Crystal	System	Functional	Remark	Result
reaction Ir(Me-amd)(CO)2* → Ir(CO)2* + Me-amd* on Ir(111) precovered with 11.2 Al per nm²	1.61 nm² cell, Me-amd: N,N'-dimethylacetamidinate	harmonic transition-state theory on RPBE//rev-vdW-DF2	the surface itself rearranges; an adsorbed state may be short-lived; the search may have missed a lower arrangement of the layer; may be too fast, as any rise to the separated fragments isn't counted	base-10 logarithm of the forward reaction rate constant in s⁻¹ at 200 °C 12.8; base-10 logarithm of the forward reaction rate constant in s⁻¹ at 300 °C 12.9; base-10 logarithm of the forward reaction rate constant in s⁻¹ at 400 °C 12.9
the reaction cyclo[C(CH3)(O)CHCHCHCH]* → cyclo[C(CH3)(O)CHCCHCH]* + H* on Rh(100)	-	harmonic transition-state theory on rev-vdW-DF2	this method missed its lab check on barriers	base-10 logarithm of the forward reaction rate constant in s⁻¹ at 200 °C 5.4; base-10 logarithm of the forward reaction rate constant in s⁻¹ at 300 °C 6.8; base-10 logarithm of the forward reaction rate constant in s⁻¹ at 400 °C 7.8; log10(k_rev/s⁻¹) at 300 °C, per site at unit coverages 9.1
reaction Ru(cymene)(chd)* → Ru(chd)* + cymene* on Ru(10-15) precovered with 5.9 O per nm²	1.69 nm² cell, chd: 1,3-cyclohexadiene, cymene: p-cymene	harmonic transition-state theory on r²SCAN+rVV10//rev-vdW-DF2	the same calculation in rev-vdW-DF2 missed its lab check on clean surfaces' barriers; the layer rearranges into a higher form than its reference, and a lower one may exist; an adsorbate's ring lies on the surface, and has nearly left its metal; an adsorbed state may be short-lived; it may split as it lands; the barrier may be far too high, as the path may not begin at the reactant's lowest pose; the search may have missed a lower arrangement of the layer; the path may rise further; only an estimate, as no saddle converged; may be too fast, as any rise to the separated fragments isn't counted	base-10 logarithm of the forward reaction rate constant in s⁻¹ at 200 °C 3.7; base-10 logarithm of the forward reaction rate constant in s⁻¹ at 300 °C 5.4; base-10 logarithm of the forward reaction rate constant in s⁻¹ at 400 °C 6.6